DFT results

With DFT-HSE06, we obtain for MgScCu4 (#216) an energy of formation of -0.21 eV per atom.
Calculations on Zr4VCN4 (#1) with PBEsol+DMFT yield a largest lasting moment of a d shell in the paramagnet of 0.407 μB and a largest instantaneous moment of a d shell of 1.842 μB.
Calculations on a neutral Cu vacancy in Zr2Pd2Cu2GaAl (P-4m2) (32-atom cell, from the pure elements) with DFT-r2SCAN yield a defect formation energy of 0.39 eV.
With DFT-r2SCAN, we obtain for a neutral Sc vacancy in Sc3Zr3FeBi2 (#189) (27-atom cell) a density of states within about 0.4 eV of the Fermi level of 0.936 states/eV per atom.
With HISS, we obtain for a neutral B interstitial in MoSi (P4/nmm) (32-atom cell) a density of states within about 0.4 eV of the Fermi level of 0.281 states/eV per atom.
Calculations on ordered In0.5Ga0.5Se0.5Te0.5 (#156) with r2SCAN+D3(BJ) yield a hole mass (harmonic mean over directions) of 0.262 m_e.
With DFT-PBEsol, we obtain for the (10-11) surface of Rh4NiSi2 (R-3m) (10.3 Å film) a surface energy of 2.40 J/m².
With DFT-PBEsol, we obtain for ordered Ba0.5Sr1.5IrO4 (#38) an energy of formation of -2.03 eV per atom.